Mg6NPAs2 (Fm-3m) was studied in r²SCAN+rVV10, where its volume equals 17.9 Å³ per atom.

GaSc2Al2N5 (C2) was studied in DFT (PBEsol), where its formation energy equals -1.31 eV per atom.

Within WC, cubic Cs₂AgRhCl₆ (Fm-3m, No. 225) (remark: doubtful: it includes the strain energy of another functional's geometry) is found to have a formation energy of -1.21 eV per atom.

orthorhombic Ti₃Ga₅ (Pmmm, No. 47) was studied in HSE12, where its density of states within about 0.2 eV of the Fermi level equals 0.335 states/eV per atom.